First-principles data

Compound	Space group	Case	Theory	Remark	Result
anatase TiO2	#141	K(i) migration, path: the lowest for long-range travel, charge +1	r²SCAN	not checked against measurements	diffusion barrier at -1.5% volume change under isotropic (hydrostatic) strain 0.857 eV; diffusion barrier at +1.5% volume change under isotropic (hydrostatic) strain 0.763 eV; lowest migration barrier over all orientations with uniaxial stress along [100] giving -1% strain 0.835 eV; lowest migration barrier over all orientations with uniaxial stress along [100] giving +1% strain 0.755 eV
θ-Al2O3	-	Si(i) migration, path: the lowest for long-range travel along one line, charge 0	r²SCAN	not checked against measurements	diffusion barrier at -1.5% volume change under isotropic (hydrostatic) strain 0.308 eV; diffusion barrier at +1.5% volume change under isotropic (hydrostatic) strain 0.352 eV; migration energy at -2% biaxial strain in the (001) plane 0.244 eV; migration energy at +2% biaxial strain in the (001) plane 0.354 eV; migration barrier Em, uniaxially stressed along [100] to -1% strain 0.344 eV; migration barrier Em, uniaxially stressed along [100] to +1% strain 0.321 eV
fcc Pt	-	migration of the Al(Pt)–V(Pt) pair, path: the lowest for long-range travel	PBEsol	this method missed its lab check	diffusion barrier at -1.5% volume change under isotropic (hydrostatic) strain 1.322 eV; diffusion barrier at +1.5% volume change under isotropic (hydrostatic) strain 1.206 eV; diffusion barrier with -2% equibiaxial strain applied in the (111) plane (most favourable orientation) 1.271 eV; diffusion barrier with +2% equibiaxial strain applied in the (111) plane (most favourable orientation) 1.144 eV; lowest migration barrier over all orientations with uniaxial stress along [100] giving -1% strain 1.234 eV; lowest migration barrier over all orientations with uniaxial stress along [100] giving +1% strain 1.181 eV
A-type La2O3	-	Pd(i) migration, path: the lowest for long-range travel within one plane, charge +2	r²SCAN	a rival form or path lies close; not checked against measurements	diffusion barrier at -1.5% volume change under isotropic (hydrostatic) strain 1.823 eV; diffusion barrier at +1.5% volume change under isotropic (hydrostatic) strain 1.661 eV; migration energy at -2% biaxial strain in the (001) plane 1.578 eV; migration energy at +2% biaxial strain in the (001) plane 1.834 eV; lowest migration barrier over all orientations with uniaxial stress along [100] giving -1% strain 1.739 eV; lowest migration barrier over all orientations with uniaxial stress along [100] giving +1% strain 1.737 eV